First-principles data

Task: estimate the r²SCAN+rVV10 result for a Si atom (in a molecule with no bond to the surface; bonded to 3 O and C) of intact adsorbed SiPh(OMe)3 on amorphous SiO2 with 4.1 Si-CH3 per nm² (coverage 0.69 per nm²) (remark: one small patch, and a learned potential made the glass).
Answer: smallest bonded Si–O distance 1.63 Å, longest Si-O bond distance 1.64 Å, d_Si-C 1.85 Å and vertical position with respect to the top non-H surface atom prior to adsorption 1.4 Å